Computed values

Calculations on C_i at the C54-TiSi2(001)/TiN(111) CSL interface (N-terminated TiN) (one solute atom per 1.38 nm², matched at 7:19 surface cells, rotated by 4.2°, TiN strained by -3.1% and -3.6%, with a the shortest axis and c the longest) with r2SCAN meta-GGA (remark: not checked against measurements; an idealized interface, with no sites tried inside the TiN; may depend strongly on the coverage; the host has moments that may be an artifact; the conductor would break within itself first; the fracture surfaces are metastable) yield a fracture-surface segregation energy of an interstitial solute relative to bulk TiSi2, solute on the TiSi2 side (negative if bound) of -2.45 eV.